First-principles data

am-SiO<sub>2</sub> with a surface OH concentration of 4.1 per nm², C atom (in CH3; bonded to 3 H, and to Si of the surface) of reacted AlMe3 (split into C2H6Al (on O) and CH3 (on Si)), areal coverage of 0.69 per square nanometer by r2SCAN on r2SCAN+rVV10 geometries (remark: one small patch, and a learned potential made the glass; the surface is metastable, as it has a lower form; other products may be lower) → atoms-in-molecules (AIM) charge on C in the ground state -0.80 e, Bader charge of C with the core hole (hole charge included) -1.45 e, Bader electron gain ΔN of the adsorbate in response to core ionization (overestimates the transferred charge) 0.21